Computed values

C4H8Cl2N8Zn (No. 14) (at a pressure of 3 GPa) was studied in r²SCAN-L, where its calculated minimum direct band gap equals 4.492 eV.